Computed values

Crystal; Case; Functional; Remark; Result
pristine ruthenium (0001) substrate; "F atom (bonded to N; one of 3 alike) of intact adsorbed NF3, adsorbed at an areal density of 0.99/nm²"; r²SCAN+rVV10; at best metastable, as a reacted form is lower; "length of the F–N bond 1.41 Å; height h above the top non-H atom of the adsorbate-free slab 2.8 Å"
D022 Al3Hf(112) with one adsorbed Cl atom per cell; slab cell with in-plane area A = 116 Å^2; r²SCAN + Boltzmann transport; this method missed its lab check on pure metals; "1 - p (0 for a specular surface) 0.854; Δρ·d per surface, thick-film limit, averaged over current directions 22.62 μΩ cm nm; (ρ − ρ_bulk)·d per surface of a thick film, current parallel to [11-1] 27.89 μΩ cm nm; (ρ − ρ_bulk)·d per surface of a thick film, current parallel to [1-10] 17.37 μΩ cm nm; σd (diffuse scattering, per defect) 17.3 Å²; defect contribution to resistivity times film thickness, relative to the clean surface and normalized to 1 defect/nm² 4.58 μΩ cm nm"
amorphous mixed oxide of indium, gallium and zinc in the atomic proportions 10:1:1; "O atom (bonded to 3 In and 1 Zn; 3.10 Å from the defect) at an O vacancy holding one H (charge -1; as H on metal; the missing O was bonded to 3 In; nearest metals Ga at 1.6 Å, In at 2.1 Å, In at 2.1 Å, In at 2.2 Å and In at 3.9 Å)"; r2SCAN; "such values missed their lab check; a learned potential made the glass; it may ionize in a larger cell; metals trap two of the electrons, and in HSE06 such forms are almost never as stable as charge +1"; "C_Q(¹⁷O) 2.37 MHz; ηQ 0.78"
aqueous cleavage of the Zn-O bond of Zn(OH)(H2O)2-OSn(OH)3 (a cluster model of an oxide of In, Ga, Zn or Sn, such as IGZO or ITO) by water; hydrolysis pathway, in pure water, 3 extra water molecules treated explicitly; ωB97M-V/SMD//B3LYP-D4; "this method missed its lab check; the change with temperature is unreliable; the metal has fewer neighbors than in many solids, so may react far more easily than its film; the metal may hold too few waters; ωB97M-V's barriers on metals are below measured ones; forms with a further bridge, which can be much lower, were left out"; "ΔG‡(80 °C, largest rise from reactants or any earlier minimum) 25.1 kJ/mol; log10 k (Eyring, per bond, k in s⁻¹, 80 °C, pure water) 9.2; ΔG‡(160 °C, largest rise from reactants or any earlier minimum) 26.4 kJ/mol; log10 k (Eyring, per bond, k in s⁻¹, 160 °C, pure water) 9.8"
gaseous RhH(PF3)2; name: hydridobis(trifluorophosphine)rhodium; ωB97X-D3(BJ); -; "Rh–H interatomic distance 1.519 Å; central atom–ligand distance d(Rh–P) 2.180 Å; H–Rh–P angle 81 °; P–Rh–P interatomic angle 143 °"
a-In-Zn-O (cation ratio In:Zn = 2:1); "O atom (bonded to 2 In and 1 Zn; 3.68 Å from the defect) at interstitial H (charge +1; as a hydroxyl; nearest metals Zn at 2.4 Å, Zn at 2.5 Å, In at 2.6 Å, In at 2.7 Å and In at 2.9 Å)"; HSE06 on r²SCAN geometries; "such values missed their lab check; a learned potential made the glass"; C_Q(¹⁷O) 5.03 MHz
4H-carborundum; O substitutional on C neighboring a N substitutional on C, 4H polytype, charge +1, C1 symmetry, atom: the defect's N, with 3 Si as neighbours; r2SCAN; -; "highest local vibrational mode (LVM) frequency with only this atom allowed to move 702 cm^-1; Einstein-oscillator wavenumber ν̃_E for one atom vibrating along its second-stiffest axis in an otherwise rigid lattice 690 cm^-1; ν̃_E (softest axis, all other atoms fixed) 462 cm^-1"
α-cristobalite SiO2(101) with 4.9 single silanols per nm²; reaction O-H* + AlMe2Cl → O-AlMeCl* + CH4 (first ligand exchange), 1.63 nm² cell; transition-state theory on HSE06-D3(BJ)//r²SCAN+rVV10; r2SCAN+rVV10 missed its lab check on barriers; "log10 of the surface reaction rate constant in s⁻¹, starting from the adsorbed state, at 100 °C 5.3; log10 of the surface reaction rate constant in s⁻¹, starting from the adsorbed state, at 200 °C 7.0; log10 of the surface reaction rate constant in s⁻¹, starting from the adsorbed state, at 300 °C 8.1; log10 of the surface reaction rate constant in s⁻¹, starting from the adsorbed state, at 400 °C 8.9"